| Formula | System | Theory | Remark | Binding energy Eb of the vanadium 2p3/2 level with respect to the vacuum level of the surface without adsorbates (calibrated to one measured line) [eV] |
|---|---|---|---|---|
| α-cristobalite SiO₂(101) with 4.9 Q³ silanols/nm² | V atom (in C6H16O4V; bonded to 4 O, and to O of the surface) of the adsorbed product of the step O-VO(OiPr)2* + H2O → O-V(OH)2(OiPr)2* (earlier: VO(OiPr)3 binds at O-H and loses OiPr as iPrOH), coverage 0.61 per nm² | r2SCAN ΔSCF on r2SCAN+rVV10 geometries | its lab check passed, but had no case like this; its calibration, in a metal, may not carry over; the product may have lower forms; less sure, as electrons probably drifted into a level that the hole pulls down; less sure for a transition metal in a compound | 523.54 |